Ti$_6$Ru$_2$CoNiCu$_2$ in I4mm
functional: AM05
remark: doubtful: it includes the strain energy of another functional's geometry
formation energy referenced to the P4mm phases of Ti$_3$RuCoCu and Ti$_3$RuNiCu: -0.969 meV per atom